Within RPBE on r²SCAN geometries, Mo on Si's site in TiSi2 (Cmcm) (the lowest of the inequivalent sites, rich limits set by the pure elements or spontaneous vacancies, ignoring other compounds) (remark: not checked against measurements) is found to have a dissolution energy of Mo from bulk Mo (Ti-rich) of 0.55 eV and a dissolution energy of Mo from bulk Mo (Si-rich) of 1.24 eV. an extra lanthanum atom in a low-density model of amorphous SiO<sub>2</sub> (charge state 0, averaged over the lowest-energy site in each cell) was studied in PBEsol on r²SCAN geometries (remark: not checked against measurements; the glass is a bond-switching model), where its E<sub>sol</sub> vs. bulk La equals 0.66 eV and its solution energy (atomic La reference) equals -4.08 eV. Within HSE06 on r²SCAN geometries, an extra Ni atom in densified amorphous SiO2 (charge -1, Fermi level at mid-gap, mean over cells' lowest sites) (remark: not checked against measurements; the glass is a bond-switching model) is found to have a solution energy (atomic Ni reference) of 0.86 eV. Within PBEsol on r²SCAN geometries, an excess Rh atom in non-crystalline In<sub>2</sub>O<sub>3</sub> (defect charge +3, E<sub>F</sub> at mid-gap, mean over cells (lowest-energy site in each)) (remark: not checked against measurements; a learned potential made the glass; charge or spin leaves the guest in some cells; this method may prefer other sites) is found to have an E<sub>sol</sub> vs. bulk Rh of -2.00 eV and a solution energy (atomic Rh reference) of -8.67 eV. Within DFT (r2SCAN), the point defect La<sub>Si</sub> in NiSi (#62) (element-rich limits at μ<sub>i</sub> = μ<sub>i</sub>(pure element) or where a vacancy formation energy reaches zero, other compounds neglected) (remark: not checked against measurements; may not be converged with the cell's size) is found to have a dissolution energy of La from bulk La (Ni-rich) of 1.71 eV and a dissolution energy of La from bulk La (Si-rich) of 2.66 eV. Within DFT (r2SCAN), the point defect Zn<sub>Mo</sub> in Mo<sub>3</sub>Al (#223) (remark: not checked against measurements) is found to have a solution energy of Zn relative to bulk Zn and bulk Mo of 1.64 eV. Within optB86b-vdW on r²SCAN geometries, the point defect Na<sub>i</sub> in W<sub>2</sub>C (#162) (remark: not checked against measurements) is found to have an E<sub>sol</sub>(Na) vs. bulk Na of 6.16 eV. Os on Ru's site in Ru (P63/mmc) was studied in optB86b-vdW on r²SCAN geometries (remark: not checked against measurements), where its E<sub>sol</sub>(Os) vs. bulk Os equals -0.03 eV. Si on Ta's site in Ta5N6 (P63/mcm) (the lowest of the inequivalent sites) was studied in DFT (r2SCAN) (remark: not checked against measurements; the ideal crystal is unstable in this method), where its solution energy of Si relative to bulk Si and bulk Ta equals 1.98 eV. Be on Ti's site in TiC (Fm-3m) (rich limits set by the pure elements or spontaneous vacancies, ignoring other compounds) was studied in PBEsol on r²SCAN geometries (remark: not checked against measurements), where its dissolution energy of Be from bulk Be (Ti-rich) equals 3.88 eV and its dissolution energy of Be from bulk Be (C-rich) equals 3.21 eV. an extra Rh atom in amorphous AlN (charge +1, Fermi level at mid-gap, mean over cells' lowest sites) was studied in DFT (r2SCAN) (remark: not checked against measurements; a learned potential made the glass; the glass settled further in some cells), where its E<sub>sol</sub> vs. bulk Rh equals 2.09 eV and its solution energy (atomic Rh reference) equals -3.32 eV. The point defect Sn<sub>Si</sub> in TiSi (#62) (element-rich limits at μ<sub>i</sub> = μ<sub>i</sub>(pure element) or where a vacancy formation energy reaches zero, other compounds neglected) was studied in optB86b-vdW on r²SCAN geometries (remark: not checked against measurements), where its dissolution energy of Sn from bulk Sn (Ti-rich) equals 0.36 eV and its dissolution energy of Sn from bulk Sn (Si-rich) equals 1.91 eV. Within DFT (r2SCAN), the point defect K<sub>Hf</sub> in HfB<sub>2</sub> (#191) (remark: not checked against measurements; may not be converged with the cell's size) is found to have a solution energy of K relative to bulk K and bulk Hf of 7.26 eV. One Ar atom in amorphous Ga2O3 (at one cell's lowest site, centred 1.28 Å from the nearest atom of the undisturbed glass, closest contact Ar to O 2.69 Å) was studied in r²SCAN on r²SCAN+rVV10 geometries (remark: not checked against measurements; a learned potential made the glass; bonds of the glass change), where its solution energy E<sub>sol</sub> (gas-phase reference, negative = bound) equals 1.16 eV. Within r²SCAN+rVV10 on r²SCAN geometries, a single Ti atom inserted into an amorphous SiCN:H network with 39 at.% H (defect charge +1, E<sub>F</sub> at mid-gap, mean over cells (lowest-energy site in each)) (remark: not checked against measurements; the glass is a bond-switching model) is found to have an E<sub>sol</sub> vs. bulk Ti of 0.44 eV and a solution energy (atomic Ti reference) of -4.44 eV. Zn on Ni's site in Ni2Si (Pnma) (the lowest of the inequivalent sites, rich limits set by the pure elements or spontaneous vacancies, ignoring other compounds) was studied in PBEsol on r²SCAN geometries (remark: not checked against measurements), where its dissolution energy of Zn from bulk Zn (Ni-rich) equals 1.25 eV and its dissolution energy of Zn from bulk Zn (Si-rich) equals 0.31 eV. interstitial Be in organosilicate glass (SiCOH) with a CH3/Si ratio of 2/3 (defect charge +2, E<sub>F</sub> at mid-gap, mean over cells (lowest-energy site in each)) was studied in r²SCAN+rVV10 on r²SCAN geometries (remark: not checked against measurements; the glass is a bond-switching model), where its E<sub>sol</sub> vs. bulk Be equals 1.51 eV and its solution energy (atomic Be reference) equals -2.37 eV. Within DFT (r2SCAN), Re on Ir's site in IrAl (Pm-3m) (remark: not checked against measurements; the ideal crystal is unstable in this method; may not be converged with the cell's size) is found to have a solution energy of Re relative to bulk Re and bulk Ir of 0.85 eV. One triplet O2 molecule in MgAl<sub>2</sub>O<sub>4</sub> with an amorphous structure (deepest energy well in a single cell, centered 2.6 Å from the closest atom of the undisturbed matrix, with a closest contact of 2.45 Å between O and Mg) was studied in r²SCAN on r²SCAN+rVV10 geometries (remark: not checked against measurements; a learned potential made the glass; the search can miss sites where the gas takes an electron or reacts), where its solution energy E<sub>sol</sub> (gas-phase reference, negative = bound) equals 0.65 eV. Within RPBE on rescaled r²SCAN geometries, the point defect Cl<sub>i</sub> in W (#223) (lowest-energy site, Cl coordinated by 5 W, Cl from HCl with H<sub>2</sub> released) (remark: not checked against measurements) is found to have an E<sub>sol</sub> (no ZPE) of 7.33 eV and a heat of solution with the ZPE correction calculated in r2SCAN of 7.37 eV. The point defect Br<sub>i</sub> in Ni<sub>2</sub>Al<sub>3</sub> (#164) (most stable site, Br replaces Ni and kicks it off its lattice site, Br bonded to 7 Al, displaced Ni off-lattice, Br referenced to Br<sub>2</sub> gas) was studied in DFT (r2SCAN) (remark: not checked against measurements; the lowest interstitial has a host atom off its site, which may take a high barrier to reach), where its E<sub>sol</sub> (no ZPE) equals 3.38 eV and its zero-point-corrected energy of solution ΔE<sub>sol</sub> equals 3.39 eV. Within optB86b-vdW on r²SCAN geometries, the point defect Os<sub>N</sub> in TaN (#189) (element-rich limits at μ<sub>i</sub> = μ<sub>i</sub>(pure element) or where a vacancy formation energy reaches zero, other compounds neglected) (remark: not checked against measurements; may not be converged with the cell's size) is found to have a dissolution energy of Os from bulk Os (Ta-rich) of 6.06 eV and a dissolution energy of Os from bulk Os (N-rich) of 8.74 eV. Within PBEsol on r²SCAN geometries, the point defect Ti<sub>Si</sub> in Mo<sub>3</sub>Si (#223) (element-rich limits at μ<sub>i</sub> = μ<sub>i</sub>(pure element) or where a vacancy formation energy reaches zero, other compounds neglected) (remark: not checked against measurements) is found to have a dissolution energy of Ti from bulk Ti (Mo-rich) of -0.06 eV and a dissolution energy of Ti from bulk Ti (Si-rich) of 1.42 eV. Within RPBE on r²SCAN geometries, Sb on N's site in NbN (P-6m2) (remark: not checked against measurements) is found to have an E<sub>sol</sub>(Sb) vs. bulk Sb and N<sub>2</sub> of 9.23 eV.